When NaBa4B3N6 (space group Im-3m) is calculated with HSE06, the theoretical bandgap is 3.2 eV.